First-principles data

We ran r2SCAN+rVV10 on cubic rubidium tetrahydroborate (F4̄3m) and found that its unit-cell edge length a is 6.861 Å.
When lutetium manganite (LuMnO₃) (P6₃cm) is calculated with B3LYP, the unit-cell edge length a is 6.090 Å and the unit-cell parameter c is 11.432 Å. When LuMnO3 (P63cm) is measured, a = 6.046, c = 11.41 Å (hexagonal).